| Compound | Case | Method | Mean distance to the nearest neighbour [Å] | Height between the outermost atoms [Å] | Mean spacing of the layers [Å] |
|---|---|---|---|---|---|
| 3R-TaS2 | isolated sheet, 4L | PBE+D3(BJ) | 2.469 | 21.06 | 5.971 |